Computed values

Sr₆Ga₉Al₁₃Zn₂ [C2, No. 5] (middle impurity pair) was studied in DFT (r2SCAN), where its D(E) averaged from about 0.4 eV below to about 0.4 eV above E_F equals 0.226 states/eV per atom.
Within PET-MAD-S 1.6 (machine-learned potential), Sb substituting for Bi in Pt5InBi [P4/mmm] (1 in 4) is found to have a ΔE_sub of -0.81 eV.
Within DFT (PBEsol), the (10-10) surface of Ag3AuSe2 [R32] (6.3 Å film) is found to have an electron affinity χ of 4.49 eV.
The (11-20) surface of MnFePdNi [P3m1] (7.7 Å film) was studied in DFT (PBEsol) (remark: doubtful), where its net spin moment equals 0.61 μB/atom.
Within DFT (r2SCAN), TaRu₂Ge [I4/mmm, No. 139] is found to have a lattice parameter a of 4.150 Å, a lattice constant c of 6.808 Å, a density of 12.91 g cm⁻³, an avg. NN distance r_NN of 2.684 Å and a separation of the closest pair of atoms of 2.684 Å.
Within DFT (PBEsol), a Ge-for-P substitution in AgZrPO₅ [C2/c, No. 15] (1 in every 4 substituted) is found to have a net μ_spin per cell of 1 μ_B and a largest local magnetic moment (spin contribution) of 0.186 μ_B.
A neutral Pu vacancy in PuRh₃ [Pm3̄m, No. 221] (plutonium-rich, 32 atoms/cell) was studied in DFT (r2SCAN) (remark: doubtful: it includes the strain energy of another functional's geometry), where its formation energy equals -13.82 eV.
Within r²SCAN+rVV10, the (010) surface of PbBiO2F [P21/m] (7.7 Å film) is found to have a surface formation energy of 0.43 J m⁻².